Task: estimate the r²SCAN result for Y3Pd4Ge4 (Immm, orthorhombic).
Answer: L* 71, CIELAB a* 4, CIELAB b* (+ yellow, − blue) 11 and C* (CIELAB color) 12

Task: estimate the r²SCAN+rVV10 result for Sr2CaSe3 (Immm, orthorhombic).
Answer: zz component of the Sr electric-field-gradient tensor in its principal axis system -0.54 ×10²¹ V/m², Sr quadrupolar asymmetry parameter ηQ 0.95, abs(CQ) for Sr 4.00 MHz, highest nuclear quadrupole resonance frequency of strontium 0.615 MHz, zz component of the Ca electric-field-gradient tensor in its principal axis system 0.75 ×10²¹ V/m² and Ca quadrupolar asymmetry parameter ηQ 0.51